First-principles data

crystal  symmetry  system  functional  calculated electronic band gap [eV]
Zr2Ti2C3(001) surface  C2/m, monoclinic  film 10.5 angstroms in thickness  WC  0.00
Mn2CoZn(110) surface  P4mm, tetragonal  film 6.0 angstroms in thickness  DFT (PBEsol)  0.00
Mg2Zn8Se2Te3S5  Pm, monoclinic  -  PBEsol+D3(BJ)  1.31
ZrIr2Zn  Fm-3m  (110) surface, 6.6 Å film  HSE12+SOC  0.00